DFT results

Crystal  Case  Method  Remark  Mean energy of the lowest majority-spin Ce f level in the conduction band (above the valence band edge) [eV]  Bottom of the lowest majority-spin Ce f level in the conduction band (above the valence band edge) [eV]  Top of the lowest majority-spin Ce f level in the conduction band (above the valence band edge) [eV]  Filling of the lowest majority-spin Ce f level in the conduction band [%]  Share on Ce of the lowest majority-spin Ce f level in the conduction band [%]
Ce-doped MgZnO₂ (Pmc2₁) with 3.12% of the Zn sites replaced by Ce (6.6×10²⁰ cm⁻³)  neutral dopants arranged periodically in an ordered alloy, fixed undoped r2SCAN cell, without spin-orbit interaction  r2SCAN  not checked against measurements; its carriers are neither clearly free nor bound  3.15  3.10  3.19  100  85